First-principles data

1. an O vacancy with 2 La in place of 2 Hf beside it near the interface of orthorhombic HfO2(100) on amorphous SiO2, 0.3 Å into the orthorhombic HfO2 from interface 1: TASK (remark: one site in one model; a metastable level in HSE06; the same calculation in HSE06 missed its lab check) ε(+1/0) − E_VBM (orthorhombic HfO₂) 0.42 eV, ε(0/-1) − E_VBM (orthorhombic HfO₂) 4.53 eV, ε(-1/-2) − E_VBM (orthorhombic HfO₂) 4.61 eV
2. an O vacancy near the interface of orthorhombic HfO2(100) on amorphous Al2O3, 4.2 Å into the amorphous Al2O3 from interface 1, at a site bonded to 3 Al: HISS (remark: one site in one model; a metastable level in HSE06; not converged with the cell's size; a lower structure may be missing; the same calculation in HSE06 missed its lab check) ε(+2/+1) − E_VBM (orthorhombic HfO₂) 4.48 eV